According to DLPNO-CCSD(T)/CBS//B3LYP-D4 plus ωB97M-V/SMD solvation, HF2⁻ attack on a Si(OH)2F-OSiH3 cluster representing SiO2 with Si–O bond rupture in aqueous medium (with 2 extra explicit water molecules and 1 M etchant, via an associative route) (remark: this method missed its lab check; the change with temperature is unreliable; rough, as its top isn't a saddle) has a lg(k/s⁻¹) per bond from Eyring theory at 80 °C and c(etchant) = 1 mol/L of 6.5. At the PBEsol on r2SCAN geometries level, Li_W in a-W2C (sample mean, one value per site) (remark: not checked against measurements; a learned potential made the glass; only 1 site gave a value; sites were chosen for an easy hop of the host's atom) shows an Em (hop into adjacent W vacancy) of 0.21 eV and a difference in vacancy-mediated diffusion activation energy from W self-diffusion, taken as barrier difference less vacancy binding energy of 0.35 eV. At the LAK with a full core hole on r2SCAN geometries level, an O atom (neighbours In at 2.09 Å (which has 5 O), In at 2.15 Å (5 O), In at 2.19 Å (5 O), In at 2.31 Å (6 O)) in In2O3 (amorphous) (undefected host, quenched structure no. 7, broadening width 1 eV, energies corrected to reproduce the experimental peak in ZnO) (remark: such values missed their lab check; a learned potential made the glass) shows an O K-edge absorption threshold (taken at a cross-section of 0.25 Mb) of 531.23 eV, an intensity-weighted mean energy of the O K-edge absorption (528–548 eV) of 538.63 eV, an O K-edge XANES peak energy (peak 1 of 2) of 532.8 eV and an energy of the 2nd of 2 maxima in the oxygen K-edge X-ray absorption spectrum of 539.7 eV. According to LAK ΔSCF on r2SCAN geometries, an In atom (with a share of the trapped electrons; neighbours O at 2.17, 2.21, 2.23 and 2.28 Å; nearest metal In at 2.85 Å; 1.71 Å from the defect) at an O vacancy (charge 0; the missing O was bonded to 3 In and 1 Ga; nearest metals In at 1.7 Å, In at 2.3 Å, Ga at 2.5 Å, Ga at 2.8 Å and In at 2.8 Å) in amorphous oxide with a metal composition of In:Ga:Zn = 2:3:1 (remark: not checked against measurements; a learned potential made the glass) has a ΔEB(In 3d) with respect to the pristine-film In average of -0.45 eV. According to DFT-HSE06, Ga on Al's site next to Ga on Al's site in alpha-Al2O3 (R-3c) (charge +1, spin 1/2, about C1 symmetry, nucleus: Al with 6 O at 1.82 to 1.99 Å, 1.86 Å from the atom with the most spin) (remark: the isotropic part lacks core polarization) has an a_iso(²⁷Al) of -25.9 MHz and an axial part b of the aluminum-27 hyperfine interaction (A∥ = A_iso + 2b) of 0.90 MHz. At the DFT-r2SCAN level, the recoil ejection of HfF from the surface of clean amorphous HfO2 after replacing O with 2 F at 10.0 nm⁻² (outward-normal kick to the whole HfF group incl. shared ligands, 5 Hf-O, 2 Hf-F and 1 F-Hf bonds to the surface, Hf 3.97 Å below the highest atom, 1.19 nm² cell, 0 K) (remark: a learned potential made the glass) shows a mean length of its Hf-O bonds to the surface before the kick of 2.12 Å, a mean length of its Hf-F bonds to the surface before the kick of 2.45 Å, a d(F–Hf) for the bond to the surface before the kick of 2.08 Å, a d(Hf-F) within the group, prior to the kick of 2.09 Å, a total Bader charge of the group before recoil of 1.95 e and a net atomic charge from Bader analysis of the Hf atom about to be kicked of 2.66 e. At the DFT-r2SCAN level, one helium atom captured by a single vacancy in Ta (tantalum metal) (Im-3m) (He with 14 Ta in its coordination shell, energy to create the vacancy included, uptake from He gas) (remark: not checked against measurements) shows a solution energy E_sol excluding zero-point energy of 4.95 eV and a solution energy E_sol including zero-point energy of 5.00 eV. According to DFT-r2SCAN, an O atom (bonded to 1 Ga and 2 Zn at 1.85 to 1.92 Å) in amorphous oxide with a metal composition of In:Ga:Zn = 1:1:4 (undefected host, quenched structure no. 5) (remark: such values missed their lab check; a learned potential made the glass) has a NQCC C_Q for ¹⁷O of 5.94 MHz and a quadrupole asymmetry parameter η of 0.39.